| formula | space group | case | method | remark | result |
|---|---|---|---|---|---|
| first-order saddle point on the gas-phase protolysis pathway from Ta(OH)3Br2 + H2O to Ta(OH)4Br + HBr | - | singlet pathway, elementary step 1 of 2 | ωB97X-D3(BJ) | - | separation of the hydrogen and bromine atoms between which the reaction forms a bond 2.05 Å; bond order (Mayer) of the H–Br bond formed on going from reactants to products 0.24 |
| reaction Mo((CH3)3CN)(N(CH3)2)2* → Mo((CH3)3CN)(N(CH3)2)* + N(CH3)2* on Mo/Si-terminated tetragonal MoSi2(110) | - | - | harmonic transition-state theory on r2SCAN+rVV10//rev-vdW-DF2 | the same calculation in rev-vdW-DF2 missed its lab check on barriers | decadic logarithm of the forward rate coefficient in s⁻¹ at 200 °C 6.2; decadic logarithm of the forward rate coefficient in s⁻¹ at 300 °C 7.5; decadic logarithm of the forward rate coefficient in s⁻¹ at 400 °C 8.4; base-10 logarithm of the per-site reverse rate constant in s⁻¹ at 300 °C and unit coverages 5.4 |
| α-quartz silicon(IV) oxide | - | fluorine–carbon defect pair (F_i–C_Si), total magnetization (μB): 1 for q = -2, 0 for q = -3 | HISS | it has rearranged away from the named sites; a lower electronic state was found; the pair isn't bound at some charges; an unsure charge correction; the carrier changes its orbital on the way; one vibration describes it poorly; from an extrapolated curve; such barriers missed their lab check, and real ones can be far lower | ΔEb for hole capture, q = -3 (classical, from potential energy curves along the configuration coordinate) 2.37 eV |
| galena (PbS) | Fm-3m | B on Pb's site, with the pure elements as reservoirs | rev-vdW-DF2 with HSE06 band edges | not checked against measurements | ΔHf (EF = E_VBM + Eg/2) 1.55 eV; q minimizing the formation energy E_f(q) at EF = Eg/2 above the VBM 1 e |
| reconstructed clean monoclinic HfO2(001) after O → 2 F replacement at a density of 0.9 per nm² | - | recoil ejection of F from the surface, outermost F atom with 2 F-Hf bonds to the surface, recoil along the outward surface normal, 1.06 nm² cell, 0 K | r2SCAN molecular dynamics | not checked against measurements | estimated final outward KE of ejected F following a recoil of 10.63 eV 2.49 eV |
| bare Re(0001) facet | - | reaction AlMe3 → AlMe2* + Me* (dissociative adsorption), surface supercell of 1.05 nm² | transition-state theory on r2SCAN+rVV10 | this method missed its lab check on barriers | log10 of the rate coefficient in s⁻¹ for crossing the barrier out of the adsorbed state at 100 °C 11.9 |
| an N vacancy near the interface of Al2O3 on GaN(0001) | - | 6.1 Å into the GaN from interface 2, the N face, (000-1), of GaN against Al2O3, total charge +2, reaction: H in the N vacancy → the vacancy + H on a nearby anion | r2SCAN meta-GGA | one path at one site in one model; not checked against measurements | Ea,fwd 2.29 eV |
| Hf(N(CH3)2)(NH3)Cp adsorbed on Hf/N-terminated HfN(100) | - | - | rev-vdW-DF2 | - | total net Bader charge summed over the adsorbate atoms -0.39 e; adsorption-induced work function shift Δφ for a surface area of 1.54 nm² per adsorbate -0.31 eV; highest harmonic vibrational frequency of the adsorbate 3434 cm-1 |
| aluminium trifluoride (AlF3) | - | primary F recoil, α-AlF3, 2 Al neighbours, 176-atom supercell at 0 K, PKA direction ≈3° from [11-20], 39° from the closest bond direction, impact parameter 0.2 Å with the F atom 4.8 Å ahead, single trajectory at E_PKA = 22.6 eV | RPBE on r2SCAN geometries | not checked against measurements | stored defect energy after relaxation 5.57 eV |
| amorphous Ga-Zn oxide (Ga:Zn = 2:1) | - | Ga atom (bonded to 5 O; to 4 O without the defect; 3.93 Å from the defect) at an O vacancy holding one H (charge +1; as H on metal; the missing O was bonded to 2 Ga and 2 Zn; nearest metals Ga at 2.2 Å, Zn at 2.4 Å, Ga at 2.4 Å, Zn at 2.6 Å and Ga at 3.5 Å) | HSE06 on r2SCAN geometries | such values missed their lab check; a learned potential made the glass; the sign means little, as η is near 1 | ⁷¹Ga QCC (C_Q) 14.7 MHz |
| indium gallium zinc oxide (InGaZnO4) | P2/m | nitrogen–magnesium defect pair (N_O–Mg_Zn), ordered cations, at the O site with nearest neighbours 2 Ga + 2 Zn (d_avg = 2.03 Å), spin moment 1 μB in the 0 charge state and 0 μB in the -1 charge state | DD-r2SCAN + one-dimensional multiphonon theory with HSE06 coupling | the pair isn't bound at some charges; from an extrapolated curve; other routes probably dominate; depends on where the coupling is taken; such values missed their lab check badly, and real capture can be far faster | direct multiphonon hole capture cross-section at 300 K, charge state -1 5.3e-19 cm² |
| w-aluminium nitride | - | scandium–lithium defect pair (Sc_Al–Li_Al), charge -1, spin 1/2, about Cs symmetry, nucleus: Sc with 5 N at 2.03 to 2.78 Å, part of the defect, 2.05 Å from the atom with the most spin | r2SCAN on HSE06 geometries | not checked against measurements | e²qQ/h of ⁴⁵Sc -20.7 MHz |
| β-trisilicon tetranitride | - | titanium–boron defect pair (Ti_Si–B_Si), charge 0, spin 1/2, about Cs symmetry, nucleus: Si with 4 N at 1.73 to 1.76 Å, 3.21 Å from the atom with the most spin, mean of 2 alike | HSE06 hybrid DFT | the isotropic part lacks core polarization | ²⁹Si isotropic hyperfine coupling constant 4.87 MHz; A_dip(²⁹Si) (A∥ = A_iso + 2A_dip) -0.56 MHz |
| 4H-SiC | P63mc | P on C's site next to interstitial C, on the quasi-cubic site of C, net spin 0 μB at charge +3 and 1 μB at charge +2, in a metastable form at charge +3 | DD-r2SCAN | it has rearranged away from the named sites; the pair isn't bound at some charges; one vibration describes it poorly; such values missed their lab check | SHR in charge state +3, from the geometry of charge state +2 17; 1D effective phonon energy ħΩ, charge +3, +3/+2 CCD 41 meV; SHR in charge state +2, from the geometry of charge state +3 12; 1D effective phonon energy ħΩ, charge +2, +3/+2 CCD 61 meV |
| the reaction Al(iPr-amd)I* → AlI* + iPr-amd* on Al-terminated NiAl(100) | - | iPr-amd: N,N'-diisopropylacetamidinate | harmonic transition-state theory on rev-vdW-DF2 | this method missed its lab check on barriers; DFT didn't follow the whole path | decadic logarithm of the forward rate coefficient in s⁻¹ at 200 °C 3.3; decadic logarithm of the forward rate coefficient in s⁻¹ at 300 °C 5.0; decadic logarithm of the forward rate coefficient in s⁻¹ at 400 °C 6.2; base-10 logarithm of the per-site reverse rate constant in s⁻¹ at 300 °C and unit coverages 0.1 |
| CoCl2 on Co/Si-terminated CoSi(100) in the presence of preadsorbed CH3 (6.8 × 10¹⁴ cm⁻²) | - | A = 1.17 nm² | optB88-vdW//rev-vdW-DF2 | the same calculation in rev-vdW-DF2 missed its lab check on clean surfaces; the layer rearranges into a higher form than its reference, and a lower one may exist | adsorption energy E_ads (negative = bound) -2.73 eV; ΔE_ads relative to the clean surface (positive = weaker adsorption) 1.12 eV |